compound	space group	case	method	remark	result
clean ruthenium (0001) surface	-	ordered monolayer of the thiol C6H6S (R-SH → RS* + ½ H2, R = phenyl), 3.97 × 10¹⁴ molecules/cm², 2 per cell	optB88-vdW on rev-vdW-DF2 geometries	not checked against measurements	reaction energy per molecule (from the uncoated surface and the gas, negative if favourable) -2.44 eV
aluminum in place of ruthenium at an asymmetric 52.2° Σ75 (3 -4 0)/(2 -11 10) grain boundary in RuAl with the CsCl structure	-	antisite coverage 3.0 atoms/nm², most stable arrangement identified	PBEsol + Landauer transport	the same calculation in r2SCAN missed its lab check on pure metals' clean boundaries; includes any change in the boundary's own structure	specific resistance added to the clean boundary's 0.69 fΩ m²
F atom adsorbed on Mo(110) at a N precoverage of 8.0 nm⁻²	-	1.12 nm² surface supercell	r2SCAN+rVV10//rev-vdW-DF2	the same calculation in rev-vdW-DF2 missed its lab check on clean surfaces	adsorption energy (negative if bound) -4.60 eV; change in adsorption energy from the clean surface (positive if weaker) 0.54 eV
ZrB2	P6/mmm	AlB2-type crystal, [-12-10] shear loading on (10-11), cell otherwise free to relax	r2SCAN	-	stiffness of the softest long-wavelength acoustic wave (at 24.5% shear strain) 42.1 GPa